First-principles data

At the r²SCAN+rVV10 level, Ti3Al(10-10) [P63/mmc] on top of Ta(100) [Im-3m] shows a work of separation W_sep of 4.05 J/m², a shortest film–substrate distance of 2.47 Å and a contact potential across the interface of 0.173 eV.
At the r²SCAN+rVV10 with HSE06 band edges level, Pt(100)/monolayer arsenene (remark: the sheet didn't stay whole; this method failed a lab check: a barrier's change between two contacts, against spectra) shows an n-type SBH of 0.904 eV and a p-type SBH of 1.20 eV.
According to r²SCAN+rVV10, La3TaO7(110) [Cmcm] on top of KTbS2(0001) [R-3m] has a work of separation W_sep of 1.71 J/m², a shortest film–substrate distance of 2.56 Å and a dipole-induced potential shift at the interface of 2.55 eV.
At the r²SCAN+rVV10 level, MoGe2(100) [Pnma] on top of Al(100) [Fm-3m] shows a work of separation W_sep of 2.29 J/m², a shortest film–substrate distance of 2.41 Å and a contact potential across the interface of 0.550 eV.
At the r²SCAN+rVV10 with HSE06 band edges level, Ag2SO4(001) [Fddd] contacted by YB6(111) [Pm-3m] (remark: this method failed a lab check: a barrier's change between two metals on one substrate) shows an n-type SBH of 0.428 eV and a p-type SBH of 2.73 eV.
According to r²SCAN+rVV10, monolayer PtTe2 stacked on monolayer BiITe (remark: unreliable, as it has next to no gap) has an Eb of 13.2 meV/Å^2, a d_int of 3.70 Å and an interface dipole (ID) of -0.0119 eV.
At the r²SCAN+rVV10 level, ScNi2(100) [Fd-3m] on top of InBr(010) [Cmcm] shows a shortest film–substrate distance of 2.46 Å and a dipole-induced potential shift at the interface of -0.426 eV.
At the r²SCAN+rVV10 level, Ge2ON2(010) [Cmc21] on top of ZnSiO3(100) [C2/c] shows a work of separation W_sep of 2.22 J/m², a shortest film–substrate distance of 1.76 Å and a dipole-induced potential shift at the interface of 0.156 eV.
At the r²SCAN+rVV10 with HSE06 band edges level, CdZnTe2(001) [P-4m2] [zincblende (100)] contacted by WN(10-12) [P-6m2], coincidence cell 3 (remark: this method failed a lab check: a barrier's change between two metals on one substrate) shows an n-type SBH of 0.515 eV and a p-type SBH of 1.01 eV.
According to HSE06+SOC, the GaSb/Zn0.25Cd0.625Mg0.125Se interface on a (110) GaSb substrate has a band offset VBM(GaSb) − VBM(Zn0.25Cd0.625Mg0.125Se) of 1.58 eV, a calculated band gap Eg of GaSb of 0.593 eV and a calculated band gap Eg of Zn0.25Cd0.625Mg0.125Se of 1.59 eV.
At the r²SCAN+rVV10 level, R-3m RbDyO2(10-14) on I-42d CuInS2(101) shows a work of separation W_sep of 0.577 J/m², a shortest film–substrate distance of 2.03 Å and a dipole-induced potential shift at the interface of -1.69 eV.
According to r²SCAN+rVV10 with HSE06 band edges, the LaAlO3(0001) [R-3c]/K2Pt(111) [Fm-3m] heterojunction has a band offset VBM(LaAlO3) − VBM(K2Pt) of -3.02 eV and a band offset CBM(LaAlO3) − CBM(K2Pt) of 0.397 eV.
According to HSE06 with r²SCAN's spin-orbit shift, monolayer MgAl2S4 stacked on monolayer MoS2 has a calculated band gap Eg of MoS2 of 2.07 eV and a calculated band gap Eg of MgAl2S4 of 3.02 eV.
According to r²SCAN+rVV10, Nb(110) [Im-3m] on top of CrB4(001) [Pnnm] has a work of separation W_sep of 4.80 J/m², a shortest film–substrate distance of 2.25 Å and a contact potential across the interface of -0.139 eV.
At the r²SCAN+rVV10 with HSE06 band edges level, the LaScO3(001) [Pnma]/InGaAs2(112) [P-4m2] [zincblende (110)] heterojunction shows a band offset VBM(LaScO3) − VBM(InGaAs2) of -3.13 eV and a band offset CBM(LaScO3) − CBM(InGaAs2) of 2.15 eV.
According to HSE06+SOC, the Hg0.125Zn0.4375Cd0.4375S0.4375Te0.5625/ZnTe interface on a (001) ZnTe substrate has a band offset CBM(ZnTe) − CBM(Hg0.125Zn0.4375Cd0.4375S0.4375Te0.5625) of 0.932 eV, a band offset VBM(Hg0.125Zn0.4375Cd0.4375S0.4375Te0.5625) − VBM(ZnTe) of -0.182 eV, a calculated band gap Eg of Hg0.125Zn0.4375Cd0.4375S0.4375Te0.5625 of 1.24 eV and a calculated band gap Eg of ZnTe of 1.99 eV.